surface reaction Al(CH3)3Cl(ads) + RhCl2(ads) → Al(CH3)2Cl(ads) + Rh(CH3)Cl2(ads) on Al/Rh-terminated RhAl(110)
functional: harmonic transition-state theory on RPBE//rev-vdW-DF2
remark: the saddle is only one stage's, and another may be higher; DFT didn't follow the whole path
log10 of the site-normalized backward rate constant in s⁻¹ at unit coverages, 300 °C: 5.3

reaction MoCp(CO)(NO)* → MoCp(CO)* + NO* on Mo(110)
functional: harmonic transition-state theory on RPBE//rev-vdW-DF2
remark: close to its periodic image, so may depend on the cell's size; an earlier saddle may be higher
log10 of the site-normalized backward rate constant in s⁻¹ at unit coverages, 300 °C: 13.0

the reaction Al(C2H5)2* + CuI* → Al(C2H5)2I* + Cu* on Al-terminated θ-CuAl2(001)
functional: harmonic transition-state theory on RPBE//rev-vdW-DF2
remark: the surface itself rearranges
log10 of the site-normalized backward rate constant in s⁻¹ at unit coverages, 300 °C: 5.6

surface reaction CH$_3$CN* + O* ⟶ CH$_2$CN* + OH* on the Cu(111) slab
functional: harmonic transition-state theory on optB88-vdW//rev-vdW-DF2
remark: the same calculation in rev-vdW-DF2 missed its lab check on barriers
log10 of the site-normalized backward rate constant in s⁻¹ at unit coverages, 300 °C: 10.8

H$_2$* dissociation to 2 H* on Cp/Rh(111) at 2.5 Cp/nm², lateral cell area: 1.57 nm²
functional: harmonic transition-state theory on rev-vdW-DF2
remark: this method missed its lab check on clean surfaces' barriers
log10 of the site-normalized backward rate constant in s⁻¹ at unit coverages, 300 °C: 7.6
log₁₀ of the reaction probability per gas-surface collision at 300 °C, without blocking by the layer: -0.2

reaction Ru(cyclo[C(CHCH3)CHCHCHCH])(EtCp)* → Ru(EtCp)* + cyclo[C(CHCH3)CHCHCHCH]* on Al-terminated RuAl(100)
functional: harmonic transition-state theory on r2SCAN+rVV10//rev-vdW-DF2
remark: the same calculation in rev-vdW-DF2 missed its lab check on barriers
log10 of the site-normalized backward rate constant in s⁻¹ at unit coverages, 300 °C: 1.2

the reaction SiClN(CH3)2* → N(CH3)2* + SiCl* on Si/Ti-terminated C54-TiSi2(131) (axes a < b < c)
functional: harmonic transition-state theory on rev-vdW-DF2
remark: this method missed its lab check on barriers; only an estimate, as no saddle converged; a reactant or product has no intact minimum
log10 of the site-normalized backward rate constant in s⁻¹ at unit coverages, 300 °C: 10.2

SiI$_2$CH$_3$(a) → CH$_3$(a) + SiI$_2$(a) at the Si-terminated MoSi$_2$(112) surface, tetragonal polymorph
functional: harmonic transition-state theory on RPBE//rev-vdW-DF2
remark: a pose with a barely broken bond is lower; only an estimate, as no saddle converged
log10 of the site-normalized backward rate constant in s⁻¹ at unit coverages, 300 °C: 0.5

WOI$_4$* → WI$_4$* + O* on W(110)
functional: harmonic transition-state theory on RPBE//rev-vdW-DF2
remark: no saddle, as the path falls straight to the products; a reactant or product has no intact minimum; further bonds break past the saddle
log10 of the site-normalized backward rate constant in s⁻¹ at unit coverages, 300 °C: 6.0

the reaction CH3O* → CH3* + O* on Si-terminated NbSi2(10-12)
functional: harmonic transition-state theory on rev-vdW-DF2
remark: this method missed its lab check on barriers; the surface itself rearranges; a structure isn't fully relaxed
log10 of the site-normalized backward rate constant in s⁻¹ at unit coverages, 300 °C: -8.9

reaction NH$_3$* + O* → NH$_2$* + OH* on Ru(0001) precovered with 7.9 O per nm², lateral cell area: 1.02 nm²
functional: harmonic transition-state theory on optB88-vdW//rev-vdW-DF2
remark: the same calculation in rev-vdW-DF2 missed its lab check on clean surfaces' barriers; no saddle was found on the path
log10 of the site-normalized backward rate constant in s⁻¹ at unit coverages, 300 °C: 10.9

CH$_2$CHCCH* ⟶ CH$_2$CHCC* + H* at the Si-terminated (011) facet of PtSi (lattice constants b < a < c)
functional: harmonic transition-state theory on rev-vdW-DF2
remark: this method missed its lab check on barriers; the surface itself rearranges
log10 of the site-normalized backward rate constant in s⁻¹ at unit coverages, 300 °C: 2.7